Simulation summary

| Compound | Case | Theory | Result |
|---|---|---|---|
| single O2 molecule on suspended graphene with one H-terminated nanopore (one six-atom ring missing, one H on each of 6 rim atoms) | at the transition state for passing through | r2SCAN+rVV10 | highest harmonic wavenumber of the guest with the sheet frozen 1254 cm-1; 2nd highest guest harmonic frequency in the rigid-sheet approximation 264 cm-1; 3rd highest harmonic wavenumber of the guest with the sheet frozen 246 cm-1; guest harmonic frequency ω (4th highest mode, fixed sheet) 226 cm-1; guest harmonic frequency ω (5th highest mode, fixed sheet) 208 cm-1 |
| single Cl atom on free-standing h-BN (monolayer), four-atom vacancy of one N and its three neighbours, 6 rim atoms → O | at the transition state for passing through | r2SCAN+rVV10 | highest harmonic wavenumber of the guest with the sheet frozen 233 cm-1; 2nd highest guest harmonic frequency in the rigid-sheet approximation 222 cm-1; 3rd highest guest frequency from a partial Hessian with the sheet frozen, negative if imaginary -114 cm-1 |
| one Cl atom on free-standing graphene with a divacancy whose 4 rim atoms are replaced by N | where it lands | r2SCAN+rVV10 | highest harmonic wavenumber of the guest with the sheet frozen 134 cm-1 |